Calculated properties

PBEsol run on Ca2CoPd2Si in C2/m, (11-1) facet, NSP calculation finished: specific surface energy = 1.22 J m-2
r2SCAN run on Mn4Ir3Al4 in P4/mmm, (102) facet finished: specific surface energy = 1.80 J m-2
r2SCAN run on ZrTiVMn3 in P-3m1, (11-20) facet finished: specific surface energy = 2.05 J m-2
r2SCAN run on Ag(HF)(NO3) in P2_12_12_1, (101) facet finished: specific surface energy = 0.20 J m-2
r2SCAN run on W4Tc in R-3m, (10-11) facet finished: specific surface energy = 3.63 J m-2
r2SCAN run on Co7Pt in Fm-3m, (111) facet finished: specific surface energy = 2.12 J m-2
r2SCAN+rVV10 run on ScNbMn4 in R3m, (11-20) facet finished: specific surface energy = 2.08 J m-2
r2SCAN run on Ti3Mn2FeN in F-43m, (111) facet finished: specific surface energy = 1.99 J m-2
r2SCAN run on LaCoNi4 in Cmmm, (221) facet finished: specific surface energy = 1.79 J m-2
r2SCAN run on LiZnAsSe4 in I-4, (100) surface finished: specific surface energy = 0.29 J m-2
r2SCAN run on monoclinic copper germanium sulfide, (110) facet finished: specific surface energy = 0.44 J m-2
r2SCAN run on ScNi4Si2 in P42/mnm, (201) surface, no spin finished: specific surface energy = 2.08 J m-2
r2SCAN+rVV10 run on GdBrCl in P6_3mc, (10-15) facet (remark: may be polar) finished: specific surface energy = 0.47 J m-2
r2SCAN run on ScZrTa3WC4 in R3m, (10-17) facet finished: specific surface energy = 2.48 J m-2
r2SCAN run on Cs3SI in Pnma, (100) surface finished: specific surface energy = 0.16 J m-2
r2SCAN run on Hf2TaFe8Al in P-4m2, (100) facet finished: specific surface energy = 2.49 J m-2